Ge3Si2 in R-3m, neutral Si interstitial, 30-atom cell, Ge-rich
functional: r2SCAN
remark: doubtful: it includes the strain energy of another functional's geometry
ΔE$_{f}$: 4.02 eV

trigonal CdSSeZn in P3m1, neutral cadmium-on-zinc antisite (Cd$_{\mathrm{Zn}}$) (next to 1 S and 3 Se), 32-atom supercell, referenced to the pure elements
functional: PET-OMat-S (machine-learned potential)
ΔE$_{f}$: 0.32 eV

tetragonal ordered Hf$_{0.5}$Zr$_{0.5}$O$_{2}$ in I4$_{1}$/a, neutral oxygen vacancy (V$_{\mathrm{O}}$), 24-atom supercell, referenced to the pure elements
functional: MACE-MPA-0 (machine-learned potential)
ΔE$_{f}$: 5.86 eV

orthorhombic Pb$_{3}$SSe$_{2}$ in Immm, neutral selenium-on-lead antisite (Se$_{\mathrm{Pb}}$) (site 2 of 2), 30-atom supercell, referenced to the pure elements
functional: r2SCAN
remark: doubtful: it includes the strain energy of another functional's geometry
ΔE$_{f}$: 2.58 eV

SrAg4CdO4 in C2, neutral Ag vacancy (site 1 of 2), 30-atom cell, from the pure elements
functional: PBE
ΔE$_{f}$: 1.14 eV

monoclinic Ge$_{2}$Si$_{5}$ in Cm, neutral germanium vacancy (V$_{\mathrm{Ge}}$) (site 3 of 4), supercell of 42 atoms, under silicon-rich conditions
functional: MACE-MPA-0 (machine-learned potential)
ΔE$_{f}$: 2.35 eV

monoclinic Al$_{3}$Ga$_{2}$N$_{6}$Sc in Cm, neutral nitrogen vacancy (V$_{\mathrm{N}}$) (site 2 of 6), 36-atom supercell, referenced to the pure elements
functional: LDA
remark: doubtful: it includes the strain energy of another functional's geometry
ΔE$_{f}$: 4.81 eV

monoclinic GeSi$_{10}$Sn in Cm, neutral silicon vacancy (V$_{\mathrm{Si}}$) (site 1 of 10), 36-atom supercell, referenced to the pure elements
functional: WC
remark: doubtful: it includes the strain energy of another functional's geometry
ΔE$_{f}$: 2.27 eV